| compound | system | theory | remark | result |
|---|---|---|---|---|
| V_O–N complex near the a-SiO2/a-InGaZnO4 interface | z = 3.1 Å into amorphous InGaZnO4, with z = 0 at interface 2 | TASK | one site in one model; shallow levels aren't counted; the passivant doesn't stay bonded at the defect; includes a wider rearrangement of the stack; a more oxidized form may be more stable; its depth differs with its charge | stable charge state at the VBM of amorphous InGaZnO4 5 e; q at EF = E_CBM of amorphous InGaZnO4 -1 e |
| nitrogen on the oxygen site near the interface of a-Al2O3 on a-InGaZnO4 | z = 2.7 Å into amorphous InGaZnO4, with z = 0 at interface 2 | TASK | one site in one model; shallow levels aren't counted; the defect moves or rebonds away from this site; includes a wider rearrangement of the stack; a more oxidized form may be more stable | stable charge state at the VBM of amorphous InGaZnO4 5 e |
| gallium on the hafnium site near the interface of a-HfO2 on a-InGaZnO4 | d = 1.7 Å from interface 2 into a-HfO2, local coordination 6 × O | HSE06 | one site in one model; shallow levels aren't counted | stable charge state at the VBM of amorphous InGaZnO4 1 e; q at EF = E_CBM of amorphous InGaZnO4 -1 e |